Simulation summary

| crystal | case | theory | remark | segregation energy relative to the middle of the film (negative = favorable) [eV per Y] |
|---|---|---|---|---|
| free-standing (100) slab of polar orthorhombic (Pca21) HfO$_2$ with 6 cation layers | polar axis along c, 1×2 supercell, clean surfaces, 2 Y substituting for Hf in the outermost cation layer, 1 O vacancy, both per 51 Å² supercell | LDA on r2SCAN+rVV10 geometries | the same calculation in r2SCAN+rVV10 missed its lab check; the doped film is only metastable; the doped film is only metastable with the dopants in the middle | -0.632 |
| a free-standing (-111) film of 6 cation layers cut from monoclinic (P21/c) ZrO2 | bare, doped with 2 Y for Zr and 1 O vacancy per 44 Å² cell, dopants in the outermost cation layer | LDA on r2SCAN+rVV10 geometries | the same calculation in r2SCAN+rVV10 missed its lab check | -0.992 |
| free-standing (001) slab of polar orthorhombic (Pca21) Hf$_{0.5}$Zr$_{0.5}$O$_2$ with 6 cation layers | polar axis c, Hf and Zr in alternate planes, 1×2 cell, with 2 × (OH⁻ added on the positive face and H⁺ added on the negative face), doped with 2 Y for Hf and 1 O vacancy per 53 Å² cell, dopants in the outermost cation layer at the polarization's negative face | one-shot HSE06 on r2SCAN+rVV10 orbitals and geometries | the same calculation in r2SCAN+rVV10 missed its lab check; the doped film is only metastable with the dopants in the middle; includes a lasting rearrangement of the host with the dopants in the middle | -0.338 |